First-principles data

ordered Hf0.5Zr0.5O2 (space group Pc), Al_{Hf}–Ta_{Hf} pair, polar orthorhombic phase, Hf and Zr in alternate (001) planes, charge +1, spin 1/2, about C1 symmetry, nucleus: Zr with 7 O at 2.01 to 2.37 Å, 2.37 Å from the atom with the most spin by r2SCAN on HSE06 geometries (remark: the isotropic part lacks core polarization; in a test radical the isotropic part was over 25% off the all-electron value) → axial hyperfine parameter b of ⁹¹Zr (defined by A∥ = a + 2b) -0.51 MHz
monoclinic ZrO2 (space group P21/c), Sc on Zr's site next to Ti on Zr's site, charge 0, spin 1/2, about C1 symmetry, nucleus: Zr with 7 O at 2.04 to 2.26 Å, 2.18 Å from the atom with the most spin by r2SCAN on HSE06 geometries (remark: a lower, rearranged state exists; the isotropic part lacks core polarization; in a test radical the isotropic part was over 25% off the all-electron value) → axial hyperfine parameter b of ⁹¹Zr (defined by A∥ = a + 2b) 0.32 MHz
zircon-type ZrSiO4, N_{O}–Y_{Zr} pair, charge 0, spin 1, about Cs symmetry, nucleus: Zr with 7 O at 2.06 to 2.30 Å and 1 N at 2.26 Å, 2.26 Å from the atom with the most spin by PBEsol on HSE06 geometries (remark: the isotropic part lacks core polarization) → axial hyperfine parameter b of ⁹¹Zr (defined by A∥ = a + 2b) 0.34 MHz